scalar-relativistic Hartree-Fock gives the isolated neutral Ni–Pb diatomic system (lowest state found, impact parameter b = 0, vs. E$_{cm}$) (remark: not checked against measurements) a closest-approach distance at 1000 eV of 0.668 Å and a closest-approach distance at 3000 eV of 0.491 Å.